{"compound": "heavily hydrogen-doped ZnO (P63mc, 2.78% of the oxygen replaced, 1.2×10²¹ dopant atoms/cm³)", "system": "periodically repeated neutral impurity with 3m point symmetry, at the pure host's r2SCAN lattice constants", "method": "r2SCAN meta-GGA", "remark": "not checked against measurements; another form is close in energy, and other methods may prefer it", "shift of the Fermi level relative to the conduction band edge due to spin-orbit coupling (rigid-band undoped host, same electron count) [eV]": 0.001}
{"compound": "InP (F-43m) at 6.25% Ge occupancy of the P site (1.2×10²¹ Ge atoms per cm³)", "system": "periodic impurities in the neutral charge state, lattice vectors from r2SCAN+rVV10 before doping", "method": "r2SCAN meta-GGA", "remark": "not checked against measurements", "Δ(E_V − E_F) due to SOC for the undoped host with rigid bands at the same hole concentration p [eV]": 0.029}
{"compound": "2H-MoS2 (P63/mmc) with Nb on 2% of the Mo sites (3.7×10²⁰ cm⁻³)", "system": "bulk layered crystal, periodic array of neutral dopants, at the undoped r2SCAN+rVV10 lattice", "method": "r²SCAN on r²SCAN+rVV10 geometries", "remark": "not checked against measurements", "Δ(E_V − E_F) due to SOC for the undoped host with rigid bands at the same hole concentration p [eV]": 0.000}
{"compound": "Sn-doped InAs (F-43m, 2.8×10²⁰ cm⁻³, 1.56% of In sites substituted)", "system": "periodic impurities in the neutral charge state, lattice vectors from r2SCAN+rVV10 before doping", "method": "r2SCAN meta-GGA", "remark": "not checked against measurements", "shift of the Fermi level relative to the conduction band edge due to spin-orbit coupling (rigid-band undoped host, same electron count) [eV]": -0.001}
{"compound": "bulk Ge (Fd-3m) containing Sb_Ge defects at a site fraction of 1.85% (8.1×10²⁰ cm⁻³)", "system": "periodic array of neutral dopants, at the undoped r2SCAN lattice, conduction band edge taken at L", "method": "r2SCAN meta-GGA", "remark": "not checked against measurements", "shift of the Fermi level relative to the conduction band edge due to spin-orbit coupling (rigid-band undoped host, same electron count) [eV]": 0.000}
{"compound": "Si-doped GaAs (F-43m, 6.9×10²⁰ cm⁻³, 3.12% of Ga sites substituted)", "system": "host at its undoped r2SCAN lattice constants, with an ordered array of neutral impurities", "method": "r2SCAN meta-GGA", "remark": "not checked against measurements", "shift of the Fermi level relative to the conduction band edge due to spin-orbit coupling (rigid-band undoped host, same electron count) [eV]": -0.001}
{"compound": "InAs (F-43m) at 6.25% S occupancy of the As site (1.1×10²¹ S atoms per cm³)", "system": "periodic impurities in the neutral charge state, lattice vectors from r2SCAN+rVV10 before doping", "method": "r2SCAN meta-GGA", "remark": "not checked against measurements", "shift of the Fermi level relative to the conduction band edge due to spin-orbit coupling (rigid-band undoped host, same electron count) [eV]": -0.004}
{"compound": "4H polytype of SiC (P6₃mc) with arsenic substituted for 2.78% of its silicon atoms (1.3×10²¹ dopants per cm³)", "system": "periodic array of neutral dopants, site beside 4 C (quasi-cubic), at the undoped r2SCAN lattice, site symmetry 3m", "method": "r2SCAN meta-GGA", "remark": "not checked against measurements; another form is close in energy, and other methods may prefer it", "shift of the Fermi level relative to the conduction band edge due to spin-orbit coupling (rigid-band undoped host, same electron count) [eV]": 0.000}
{"compound": "Ge-doped InAs (F-43m, 2.8×10²⁰ cm⁻³, 1.56% of In sites substituted)", "system": "periodic impurities in the neutral charge state, lattice vectors from r2SCAN+rVV10 before doping", "method": "r2SCAN meta-GGA", "remark": "not checked against measurements", "shift of the Fermi level relative to the conduction band edge due to spin-orbit coupling (rigid-band undoped host, same electron count) [eV]": -0.001}
{"compound": "β-Ga2O3:Nb (C2/m, [Nb] = 9.5×10²⁰ cm⁻³, on 2.5% of Ga sites)", "system": "periodic array of neutral dopants, site beside 6 O, at the undoped r2SCAN lattice, site symmetry m", "method": "r2SCAN meta-GGA", "remark": "not checked against measurements; dopant states pin the Fermi level, so the carrier count is an estimate", "shift of the Fermi level relative to the conduction band edge due to spin-orbit coupling (rigid-band undoped host, same electron count) [eV]": 0.000}
{"compound": "Zn-doped GaAs (F-43m, 6.9×10²⁰ cm⁻³, 3.12% of Ga sites substituted)", "system": "host at its undoped r2SCAN lattice constants, with an ordered array of neutral impurities", "method": "r2SCAN meta-GGA", "remark": "not checked against measurements", "Δ(E_V − E_F) due to SOC for the undoped host with rigid bands at the same hole concentration p [eV]": 0.097}
{"compound": "Cd-doped InP (F-43m, 7.3×10²⁰ cm⁻³, 3.7% of In sites substituted)", "system": "periodic impurities in the neutral charge state, lattice vectors from r2SCAN+rVV10 before doping", "method": "r2SCAN meta-GGA", "remark": "not checked against measurements", "Δ(E_V − E_F) due to SOC for the undoped host with rigid bands at the same hole concentration p [eV]": 0.027}
{"compound": "heavily zirconium-doped ZnO (P63mc, 6.25% of the zinc replaced, 2.6×10²¹ dopant atoms/cm³)", "system": "host at its undoped r2SCAN lattice constants, with an ordered array of neutral impurities", "method": "r2SCAN meta-GGA", "remark": "not checked against measurements", "shift of the Fermi level relative to the conduction band edge due to spin-orbit coupling (rigid-band undoped host, same electron count) [eV]": 0.001}
{"compound": "GaN (P63mc) with Ge on 1.39% of the Ga sites (6.1×10²⁰ cm⁻³)", "system": "periodic array of neutral dopants, at the undoped r2SCAN lattice", "method": "r2SCAN meta-GGA", "remark": "not checked against measurements", "shift of the Fermi level relative to the conduction band edge due to spin-orbit coupling (rigid-band undoped host, same electron count) [eV]": 0.000}
{"compound": "tantalum-doped 2H-WS2 (P63/mmc) at a doping concentration of 2.3×10²¹ cm⁻³ (12.5% of W sites)", "system": "regular array of neutral impurities in a bulk layered crystal clamped at its undoped r2SCAN+rVV10 lattice", "method": "r²SCAN on r²SCAN+rVV10 geometries", "remark": "not checked against measurements", "Δ(E_V − E_F) due to SOC for the undoped host with rigid bands at the same hole concentration p [eV]": -0.058}
{"compound": "bulk Si (Fd-3m) containing Sb_Si defects at a site fraction of 0.463% (2.3×10²⁰ cm⁻³)", "system": "host at its undoped r2SCAN lattice constants, with an ordered array of neutral impurities", "method": "r2SCAN meta-GGA", "remark": "not checked against measurements", "shift of the Fermi level relative to the conduction band edge due to spin-orbit coupling (rigid-band undoped host, same electron count) [eV]": 0.000}
{"compound": "Si-doped InAs (F-43m, 2.8×10²⁰ cm⁻³, 1.56% of As sites substituted)", "system": "periodic impurities in the neutral charge state, lattice vectors from r2SCAN+rVV10 before doping", "method": "r2SCAN meta-GGA", "remark": "not checked against measurements", "Δ(E_V − E_F) due to SOC for the undoped host with rigid bands at the same hole concentration p [eV]": 0.083}
{"compound": "7.6×10²⁰ cm⁻³ Bi-doped SiC (polytype 3C, F-43m, Si-site dopant fraction 1.56%)", "system": "host at its undoped r2SCAN lattice constants, with an ordered array of neutral impurities", "method": "r2SCAN meta-GGA", "remark": "not checked against measurements", "shift of the Fermi level relative to the conduction band edge due to spin-orbit coupling (rigid-band undoped host, same electron count) [eV]": 0.000}
{"compound": "Be-doped GaAs (F-43m, 8.1×10²⁰ cm⁻³, 3.7% of Ga sites substituted)", "system": "host at its undoped r2SCAN lattice constants, with an ordered array of neutral impurities", "method": "r2SCAN meta-GGA", "remark": "not checked against measurements", "Δ(E_V − E_F) due to SOC for the undoped host with rigid bands at the same hole concentration p [eV]": 0.097}
{"compound": "ZnO (P63mc) with In on 2.78% of the Zn sites (1.2×10²¹ cm⁻³)", "system": "periodic array of neutral dopants, at the undoped r2SCAN lattice", "method": "r2SCAN meta-GGA", "remark": "not checked against measurements", "shift of the Fermi level relative to the conduction band edge due to spin-orbit coupling (rigid-band undoped host, same electron count) [eV]": 0.001}
{"compound": "Ge-doped InAs (F-43m, 6.6×10²⁰ cm⁻³, 3.7% of As sites substituted)", "system": "periodic impurities in the neutral charge state, lattice vectors from r2SCAN+rVV10 before doping", "method": "r2SCAN meta-GGA", "remark": "not checked against measurements", "Δ(E_V − E_F) due to SOC for the undoped host with rigid bands at the same hole concentration p [eV]": 0.097}
{"compound": "2H-MoSe2 (P63/mmc) with Ta on 2% of the Mo sites (3.2×10²⁰ cm⁻³)", "system": "bulk layered crystal, periodic array of neutral dopants, at the undoped r2SCAN+rVV10 lattice", "method": "r²SCAN on r²SCAN+rVV10 geometries", "remark": "not checked against measurements", "Δ(E_V − E_F) due to SOC for the undoped host with rigid bands at the same hole concentration p [eV]": 0.001}
{"compound": "β-Ga2O3:Cl (C2/m, [Cl] = 9.5×10²⁰ cm⁻³, on 1.67% of O sites)", "system": "periodic array of neutral dopants, site beside 3 Ga (1 of them tetrahedral), at the undoped r2SCAN lattice", "method": "r2SCAN meta-GGA", "remark": "not checked against measurements", "shift of the Fermi level relative to the conduction band edge due to spin-orbit coupling (rigid-band undoped host, same electron count) [eV]": 0.000}
{"compound": "In2O3 (Ia-3) with W on 3.12% of the In sites (9.5×10²⁰ cm⁻³)", "system": "periodic array of neutral dopants, site beside 6 O, at the undoped r2SCAN lattice, site symmetry 2", "method": "r2SCAN meta-GGA", "remark": "not checked against measurements; another form is close in energy, and other methods may prefer it", "shift of the Fermi level relative to the conduction band edge due to spin-orbit coupling (rigid-band undoped host, same electron count) [eV]": -0.001}
{"compound": "SnO2:Cl (P42/mnm, 1.56% of O sites, [Cl] = 8.6×10²⁰ cm⁻³)", "system": "periodic array of neutral dopants, at the undoped r2SCAN lattice, site symmetry mm2", "method": "r2SCAN meta-GGA", "remark": "not checked against measurements; another form is close in energy, and other methods may prefer it", "shift of the Fermi level relative to the conduction band edge due to spin-orbit coupling (rigid-band undoped host, same electron count) [eV]": -0.001}
{"compound": "SiGe (F-43m) at 6.25% B occupancy of the Ge site (1.5×10²¹ B atoms per cm³)", "system": "neutral dopants arranged periodically in an ordered alloy, cell fixed to the undoped r2SCAN cell", "method": "r2SCAN meta-GGA", "remark": "not checked against measurements", "Δ(E_V − E_F) due to SOC for the undoped host with rigid bands at the same hole concentration p [eV]": 0.056}
{"compound": "Cd-doped InP (F-43m, 3.1×10²⁰ cm⁻³, 1.56% of In sites substituted)", "system": "periodic impurities in the neutral charge state, lattice vectors from r2SCAN+rVV10 before doping", "method": "r2SCAN meta-GGA", "remark": "not checked against measurements", "Δ(E_V − E_F) due to SOC for the undoped host with rigid bands at the same hole concentration p [eV]": 0.025}
{"compound": "heavily iodine-doped ZnO (P63mc, 6.25% of the oxygen replaced, 2.6×10²¹ dopant atoms/cm³)", "system": "host at its undoped r2SCAN lattice constants, with an ordered array of neutral impurities", "method": "r2SCAN meta-GGA", "remark": "not checked against measurements", "shift of the Fermi level relative to the conduction band edge due to spin-orbit coupling (rigid-band undoped host, same electron count) [eV]": 0.000}
{"compound": "heavily molybdenum-doped ZnO (P63mc, 6.25% of the zinc replaced, 2.6×10²¹ dopant atoms/cm³)", "system": "host at its undoped r2SCAN lattice constants, with an ordered array of neutral impurities", "method": "r2SCAN meta-GGA", "remark": "not checked against measurements", "shift of the Fermi level relative to the conduction band edge due to spin-orbit coupling (rigid-band undoped host, same electron count) [eV]": 0.000}
{"compound": "Ge-doped GaAs (F-43m, 3.4×10²⁰ cm⁻³, 1.56% of Ga sites substituted)", "system": "host at its undoped r2SCAN lattice constants, with an ordered array of neutral impurities", "method": "r2SCAN meta-GGA", "remark": "not checked against measurements", "shift of the Fermi level relative to the conduction band edge due to spin-orbit coupling (rigid-band undoped host, same electron count) [eV]": -0.001}
{"compound": "hexagonal 2H-WS2 (P63/mmc) with W sites 4.17% occupied by Nb (7.7×10²⁰ dopants/cm³)", "system": "regular array of neutral impurities in a bulk layered crystal clamped at its undoped r2SCAN+rVV10 lattice", "method": "r²SCAN on r²SCAN+rVV10 geometries", "remark": "not checked against measurements", "Δ(E_V − E_F) due to SOC for the undoped host with rigid bands at the same hole concentration p [eV]": -0.001}
{"compound": "SiGe (F-43m) with Al on 3.7% of the Si sites (8.7×10²⁰ cm⁻³)", "system": "ordered alloy, periodic array of neutral dopants, at the undoped r2SCAN lattice", "method": "r2SCAN meta-GGA", "remark": "not checked against measurements", "Δ(E_V − E_F) due to SOC for the undoped host with rigid bands at the same hole concentration p [eV]": 0.055}